{"formula": "rhombohedral Ag3Bi2Rb3", "sg": "R-3m", "xc": "r2SCAN+rVV10", "density [g/cm³]": 6.13, "energy above competing phases [meV/atom]": 8, "cohesive energy [eV/atom]": 2.44}
{"formula": "tetragonal IrLi3Tm2", "sg": "P4/mmm", "xc": "DFT (PBE)", "remark": "4f levels left out", "computed band gap [eV]": 0.00}